DFT results

At the r2SCAN meta-GGA level, BaBPO5 (P3_121) (at 600 K) shows a cubic anharmonic force as a percentage of the harmonic force at classical thermal displacements of 18, a Γ_4ph as a percentage of Γ_total for heat-carrying phonons of 24 and a coherences' conductivity κC as a percentage of total lattice thermal conductivity of 36.
At the r2SCAN meta-GGA level, Ho2O2S (P-3m1) (at 300 K) shows a frequency at 50% cumulative lattice thermal conductivity for 100 nm grains of 93 1/cm and a frequency at 90% cumulative lattice thermal conductivity for 100 nm grains of 185 1/cm.
At the r2SCAN meta-GGA level, double perovskite Sr2AlNbO6 shows an electronic part of the relative permittivity (εel) of 4.24, an ionic part of the relative permittivity of 21.5, a refractive index of 2.06, a birefringence of 0.000, an electronic zero-frequency reflectivity R(0) of 0.120 and an αel of 14.6 Å³ per formula unit.
At the r2SCAN meta-GGA level, KFe2S3 (Cmcm) shows an RMS atomic displacement (K, a axis, 298 K) of 0.186 Å, an rms vibrational amplitude of K in the b direction at 298 K of 0.217 Å, a square root of the c-axis mean-square displacement (MSD) of K at 298 K of 0.192 Å, an RMS atomic displacement (Fe, a axis, 298 K) of 0.119 Å, an rms vibrational amplitude of Fe in the b direction at 298 K of 0.149 Å and a square root of the c-axis mean-square displacement (MSD) of Fe at 298 K of 0.100 Å.